formula & space group & functional & density of states within about 0.2 eV of the Fermi level [states/eV per atom] \\
\hline
PtNb$_{4}$ & Fmmm & hybrid DFT (HSE06) & 0.884 \\